Calculated properties

DFT-HSE06 run on BaSrFe2O6 in P4/mmm, spins up-up-down finished: maximum site-projected spin moment = 3.668 Bohr magnetons
r2SCAN+rVV10 run on Sr2CaCoS6 in P21/c, No. 14 finished: maximum site-projected spin moment = 1.068 Bohr magnetons